Simulation summary

Formula & System & Theory & Remark & ⟨d$_{NN}$⟩ around Mo [Å] & Distance from Mo to its closest neighboring atom [Å] & max. Mo NN distance [Å] & Mo off-centering distance [Å] & M$_{tot}$ per dopant [μB] & ⟨d$_{NN}$⟩ of the replaced atom in the pure host [Å] \\
\hline
α-Ga$_{2}$O$_{3}$ (R-3c) doped with Mo on 1.56% of the Ga sites (6.5×10²⁰ cm⁻³) & periodic array of neutral dopants, at the undoped r2SCAN lattice, site symmetry 3 & DFT (r2SCAN) & not checked against measurements & 2.088 & 2.065 & 2.111 & 0.05 & 3 & 1.999 \\